First-principles data

Formula & Symmetry & Case & Theory & Remark & ΔEf [eV/atom] \\
\hline
ordered ScIn0.5Ga0.5O3 & R3, rhombohedral & R3 ordering, 62% unlike pairs & MACE-MPA-0 (machine-learned potential) & - & -2.7 \\
ZrTiInC & P-6m2, hexagonal & - & LAK & doubtful: it includes the strain energy of another functional's geometry & -0.7 \\
Ag9InGaBi & P3m1, trigonal & - & GGA-PBE & - & 0.0 \\
ordered InAs0.6Sb0.4 & R3m, rhombohedral & - & GGA-PBEsol & - & -0.1 \\
HfMo3N4 & P4/mmm, tetragonal & - & SevenNet-l3i5 (machine-learned potential) & - & -0.5 \\
Fe2Rh3In & P-3m1, trigonal & - & GGA-PBEsol & - & -0.1 \\
ordered Ga0.8Al0.2As & R3m, rhombohedral & - & PBE+D3(BJ) & - & -0.4 \\
LiCu7O4 & C2/m, monoclinic & - & GGA-PBEsol & - & -0.6 \\
TiGeSi & F222 & - & SevenNet-l3i5 (machine-learned potential) & - & -0.5 \\
Dy8CoGa2Al & Cmc21 & - & GGA-PBE & - & -0.4 \\
MoCo & P4/mmm, tetragonal & - & GGA-PBE & - & 0.1 \\
Y2AlVO7 & Cm, monoclinic & - & GGA-PBE & - & -3.1 \\